Within HSE06, the (110) surface of Hf5MoRu4 in P4/mmm (6.8 Å film) (remark: doubtful: it includes the strain energy of another functional's geometry) is found to have a surface energy of 2.67 J/m2.

Within PET-OMat-S (machine-learned potential), the (11-20) surface of Nb3MoAl2C2 in P3m1 (4.6 Å film) is found to have a surface energy of 2.45 J/m2.

Within HSE06, a (001)-oriented Tl2HgSiTe4 surface in I-42m (t_film = 7.0 Å) (remark: doubtful: it includes the strain energy of another functional's geometry) is found to have a surface energy of 0.56 J/m2.

Within HSE06, a (100)-oriented Hf3CSb surface in Cmcm (t_film = 3.5 Å) (remark: doubtful: it includes the strain energy of another functional's geometry) is found to have a surface energy of 2.04 J/m2.

a (100)-oriented LaFeSi3 surface in I4mm (t_film = 4.1 Å) was studied in HSE06 (remark: doubtful: it includes the strain energy of another functional's geometry), where its surface energy equals 0.71 J/m2.

a (101)-oriented BaFe2Si2 surface in I4/mmm (t_film = 3.8 Å) was studied in HISS (remark: doubtful: it includes the strain energy of another functional's geometry), where its surface energy equals 0.16 J/m2.

a (11-20)-oriented La2BiTe surface in R-3m (t_film = 9.2 Å) was studied in r2SCAN, where its surface energy equals 0.86 J/m2.

Within PBEsol, the (110) surface of SnAu in Pm-3m (14.8 Å film) is found to have a surface energy of 0.50 J/m2.